Compound & Symmetry & System & Method & Remark & Result \\
\hline
GaMe3 adsorbed on bare θ-TaN(0001), ending in Ta & - & coverage 1.12 per nm², reacted: split into GaCH3 (on Ta), CH2 (on Ta), H (on Ta) and CH3 (on Ta), 2 Ga-C and 1 C-H bonds opened & r²SCAN+rVV10 & this method missed its lab check; the surface is metastable, as it has a lower form; other products may be lower & energy of reactive adsorption from the gas phase, negative for exothermic adsorption -6.36 eV \\
Mo adatom on Cu(110) & - & - & transition-state theory on RPBE with r²SCAN+rVV10's prefactor & the same calculation in r2SCAN+rVV10 missed its lab check on barriers; the adatom is metastable, as it's lower once it enters or rearranges the surface; functionals disagree on its spin; only a scale, as the barrier is under 3 kT & single-path hopping rate in the most favourable direction at 400 °C 1.1e+11 s⁻¹ \\
zinc-blende indium phosphide & - & P-site N, charge state 0 & r²SCAN & such values missed their lab check, which had only other elements; one k-point can split like atoms by about 0.3 eV & mean initial-state In 3d binding energy shift of 4 atoms at 2.2 Å from the defect centre, relative to the pristine crystal 0.26 eV; mean initial-state P 2p binding energy shift of 11 atoms at 4.1 Å from the defect centre, relative to the pristine crystal 0.00 eV; mean initial-state In 3d binding energy shift of 4 atoms at 4.9 Å from the defect centre, relative to the pristine crystal -0.05 eV \\
gas-phase dissociative ionization e⁻ + TaCl4(StBu) → TaCl3(StBu) + Cl⁺ + 2 e⁻ & - & - & PBE0-D3(BJ)//ωB97X-D3(BJ) & not checked against measurements & thermochemical reaction threshold ΔE(0 K) 16.45 eV \\
amorphous InGaO_x (In/Ga = 1/5) & - & Ga atom (with a share of the trapped electrons; neighbours O at 1.89, 1.91 and 2.02 Å; nearest metal Ga at 2.43 Å; 3.52 Å from the defect) at interstitial H (charge -1; as a hydroxyl; nearest metals Ga at 2.5 Å, In at 2.6 Å, Ga at 2.7 Å, Ga at 3.0 Å and Ga at 3.1 Å) & LAK ΔSCF on r²SCAN geometries & not checked against measurements; a learned potential made the glass; metals trap two of the electrons, and in HSE06 such forms are almost never as stable as charge +1; without the cell's charged background, about 0.2 eV higher per unit of positive charge & ΔBE(Ga 2p) relative to the Ga mean in the defect-free film -0.72 eV \\
the gas-phase reaction Ti(CF3)(NMe2)3 → Ti(CF3)(NMe2)2 + NMe2 & - & - & PBE0-D3(BJ) & not checked against measurements; a species has a lower, rearranged form & BDE at 298 K 339.5 kJ/mol; molar reaction entropy Δ_rS_m at 298 K and 1 bar 227 J/(mol K) \\
polar orthorhombic (Pca21) ZrO2 with Ca on 3.12% of the cation sites and Ta on 6.25% of the cation sites & - & stress-free, one quasi-random Zr29Ta2CaO64 cell, uniform polarization reversal with the polar and spacer layers swapping roles & HSE06 on r²SCAN+rVV10 geometries & not checked against measurements; the band's highest image may be no saddle; may be too low, as this method's own top may lie elsewhere; another path to the same state is lower & energy barrier for polarization reversal 38.3 meV per formula unit \\
molybdenum (Mo) & Im$\bar{3}$m & under [110] uniaxial compressive stress & RPBE & not checked against measurements & ideal compressive strength (first maximum of the true stress) 29.4 GPa; compressive strain (L$_0$ − L)/L$_0$ at the stress peak 12 % \\